First-principles data

One Ne atom in SiO2 (amorphous) (single-cell bottleneck in a ring containing 9 silicon and 9 oxygen atoms, center-to-nearest-atom distance 2.62 Å in the pristine glass, closest approach 2.69 Å between Ne and O, evaluated at the transition state) was studied in r²SCAN+rVV10 (remark: a learned potential made the glass), where its Bader atomic charge Q(Ne) equals -0.02 e, its maximum displacement d_max of any glass atom equals 0.08 angstrom and its E_strain (glass) equals 0.01 eV.